Calculated properties

| Formula | Symmetry | Case | Theory | Volume [Å3/atom] |
|---|---|---|---|---|
| TaSiC₂ | P3m1, no. 156 | under 1.5 GPa | PET-MAD-S 1.6 (machine-learned potential) | 12.2 |
| Al₃As₂Sb | I4̄m2, no. 119 | - | SevenNet-0 (machine-learned potential) | 25.5 |
| Sr₂TiMoO₆ | P4/mmm, no. 123 | - | PBEsol | 12.1 |
| Ba₂LaAg₃O₆ | P4/mmm, no. 123 | +4.5% isotropic strain within the (110) plane | PBEsol | 18.2 |
| NiTi2S2Se2 | C2/m | - | PBEsol | 16.2 |
| InGaPAs | R3m, no. 160 | -0.75% isotropic strain within the (0001) plane | PET-MAD-S 1.6 (machine-learned potential) | 24.0 |
| K2HgAs | P63/mmc | - | PET-MAD-S 1.6 (machine-learned potential) | 31.5 |
| AsScSe2Te | R3m | - | r2SCAN+D3(BJ) | 24.9 |